Calculated properties

| crystal | symmetry | method | one-dimensional root-mean-square displacement of antimony at 298 K from dispersion-corrected r2SCAN [angstrom] |
|---|---|---|---|
| Al<sub>5</sub>Sb<sub>3</sub>Te<sub>3</sub> | Pmm2 | r²SCAN+rVV10, harmonic | 0.102 |